Calculations on K diffusing by the vacancy mechanism in tantalum (Ta) (space group Im-3m) (substitutional on the Ta site, paired with V_Ta) with DFT (r2SCAN) (remark: this method missed its lab check on differences between solutes; may not be converged with the cell's size) yield a diffusion activation energy at the equilibrium vacancy concentration of 2.93 eV and an activation energy of diffusion at a fixed vacancy concentration of -0.24 eV.
Calculations on disorder due to antisite defects in cobalt monosilicide (CoSi) (space group P2_13) (chemical long-range order 0.90 (1 ordered, 0 random), started with aligned moments, no lattice vibrations, averaged over all directions, both spin channels combined as parallel resistors) with PBEsol + Kubo-Greenwood (remark: not checked against measurements; spin mixing could raise it; unreliable and perhaps mostly an artifact, as the method gives even the perfect crystal a sizable resistivity; the host has few or slow carriers, so it may be off severalfold) yield a ρ_res of 343 μΩ cm.
With binary-encounter-Bethe (BEB) theory on Hartree-Fock orbitals with an ωB97M-V threshold, we obtain for gaseous LaH(NEtMe)2 (name: bis(ethylmethylamido)hydridolanthanum) (remark: not checked against measurements) an electron-impact ionization rate constant (Maxwellian EEDF, T_e = 2 eV) of 1.3e-15 m³/s, an electron-impact ionization rate constant (Maxwellian EEDF, T_e = 3 eV) of 7.9e-15 m³/s, an electron-impact ionization rate constant (Maxwellian EEDF, T_e = 5 eV) of 4.2e-14 m³/s and an electron-impact ionization rate constant (Maxwellian EEDF, T_e = 10 eV) of 2e-13 m³/s.
Calculations on a Sn-on-Hf substitution paired with a Si-on-Hf substitution (Sn_Hf–Si_Hf) in m-hafnium oxide (charge -1, spin 1/2, about C1 symmetry, nucleus: Si with 4 O at 1.65 to 1.72 Å, part of the defect, 3.92 Å from the atom with the most spin) with hybrid DFT (HSE06) (remark: this charge is never the stable one) yield a spin-up minus spin-down electron count in the atom's Voronoi cell of 0.008 electrons, a s-projected spin magnetization within the atom's PAW sphere of 0.002 electrons, a p-projected spin magnetization within the atom's PAW sphere of 0.003 electrons and a d-orbital spin population in the atom's PAW sphere of 0.001 electrons.